Computed values

At the r2SCAN on r2SCAN+rVV10 geometries level, a free-standing (100) film of 6 cation layers cut from cubic (fluorite, Fm-3m) CeO2 (with 1 H2O taken up on each face per 29 Å² cell) (remark: not checked against measurements) shows an energy relative to the bulk cubic (fluorite, Fm-3m) phase and free H2O at 0 K of 239.6 meV per cation.